DFT results

Within HSE06 on r2SCAN geometries, an In atom (bonded to 5 O; to 6 O without the defect; 3.89 Å from the defect) at an O vacancy holding two H (charge 0; as two H on metals; the missing O was bonded to 1 In, 1 Ga and 1 Zn; nearest metals Zn at 2.6 Å, In at 2.6 Å, Ga at 2.7 Å, Zn at 2.9 Å and Zn at 3.2 Å) in amorphous InGaZnO4 with a low mass density of 5.53 g cm⁻³ (remark: such values missed their lab check, which had only other elements; a learned potential made the glass) is found to have a quadrupole coupling C_Q of ¹¹⁵In of 365 MHz.